Computed values

crystal; space group; system; method; result
CCsFO3Pb; P-6m2; +1.5% biaxial (0001) strain at constant perpendicular cell length; r2SCAN; min. optical phonon freq. at Γ (imag. as negative) -103.1 1/cm
Ag2HgSiS3Se; Cm; -; HSE06; min. optical phonon freq. at Γ (imag. as negative) 26.47 1/cm
Ge2SiTi6; P-62m; -; PBEsol; "min. optical phonon freq. at Γ (imag. as negative) 135.0 1/cm; phonon contribution to the basal-plane electrical resistivity at room temperature 69.37 μΩ-cm; c-axis electron-phonon resistivity at room temperature 13.15 μΩ-cm; λep 0.169; conduction-electron mean free path at room temperature 8.173 nm"
In5GaAs6 (indium gallium arsenide); C222; -; PBEsol; "min. optical phonon freq. at Γ (imag. as negative) 48.47 1/cm; average κL at room temperature 14.15 W/mK; average lattice thermal conductivity of the isotopically pure crystal at room temperature 14.17 W/mK"
ClILi2; I-42d; ε_biax = -1.5% in the (001) plane; PBEsol; "min. optical phonon freq. at Γ (imag. as negative) 52.49 1/cm; mean clamped-ion dielectric constant 3.044; long-wavelength refractive index n∞ averaged over polarisation directions 1.745; optical anisotropy Δn (ne − no) 0.011"
pirquitasite (silver zinc tin sulfide); I-4; -; PBEsol; min. optical phonon freq. at Γ (imag. as negative) 33.30 1/cm
CsNa2LaI6 (cesium sodium lanthanum iodide); R3; -; r2SCAN; "min. optical phonon freq. at Γ (imag. as negative) 25.65 1/cm; mean clamped-ion dielectric constant 3.229; long-wavelength refractive index n∞ averaged over polarisation directions 1.797; optical anisotropy Δn (ne − no) -0.003"
intermetallic LaTi2Mn3; P4/mmm; -; PBEsol; min. optical phonon freq. at Γ (imag. as negative) 61.76 1/cm